Simulation summary

When a substrate-free ZrO2 film 10 cation layers thick, cut parallel to the (-111) plane of the monoclinic P21/c crystal (bare) is calculated with PBEsol on r2SCAN+rVV10 geometries (remark: not checked against measurements), the surface energy σ (mean of both faces) is 1.08 J/m2, the energy with respect to the bulk monoclinic (P21/c) phase is 149.4 meV per cation and the vacuum-level difference ΔE_vac between the two sides (absolute value) is 0.00 eV.